PBEsol gives ZrTaRu (I4mm) an elastic Debye temperature of 358.7 K.
HSE06 predicts that the (100) surface of Na2CN2 (C2/m) (11.8 Å film) has an electron affinity of 1.37 eV.
MS0 gives BaGe₂ (P4₃32) (remark: doubtful: it includes the strain energy of another functional's geometry) a formation energy of -0.54 eV/atom.
HSE12s gives neutral interstitial C in Ag₁₂Zn₃Ga (P4/mmm) (32-atom cell) (remark: doubtful) a density of states within about 0.4 eV of the Fermi level of 0.222 states/eV per atom.
HISS gives the (100) surface of LaSeCl (Pnma) (7.5 Å film) an ionization energy of 6.47 eV.
BEEF-vdW gives a neutral Cu-on-N antisite defect in Zr₄CuC₂N (R3̄m) (32-atom cell) a density of states within about 0.4 eV of the Fermi level of 0.454 states/eV per atom.
r2SCAN+SOC gives a neutral Mg vacancy defect (next to 1 Cu, 2 Ir, 5 La and 4 Mg) in Mg₄La₂IrCu (Amm2) (24-atom cell, from the pure elements) (remark: doubtful: it includes the strain energy of another functional's geometry) a formation energy of 1.76 eV.
r2SCAN gives the (010) surface of Al2AsSb (Pmc21) (7.2 Å film) a calculated smallest direct gap of 1.063 eV.